## MgTi$_{2}$O$_{4}$ [I4$_{1}$/a], bands: r2scan, kelvin: 600
r2SCAN+DMFT on the frontier bands at 600 K, paramagnetic results
frontier-band DMFT gap in the paramagnetic phase: 1.8 eV
lasting local magnetic moment from dynamical mean-field theory for the frontier bands: 1 μB

## LaVOS$_{2}$ [Pnma], kelvin: 600
PBEsol+DMFT on the frontier bands at 600 K, paramagnetic results
frontier-band DMFT gap in the paramagnetic phase: 0.00 eV
lasting local magnetic moment from dynamical mean-field theory for the frontier bands: 1.9 μB
single-axis instantaneous local moment (frontier-band DMFT): 1.98 μB